We ran vdW-DF2 on Me2NH/Ru(10-10) (clean surface) (coverage 1.09 per nm², intact) and found that its shortest bond from adsorbate N to surface Ru is 2.31 Å.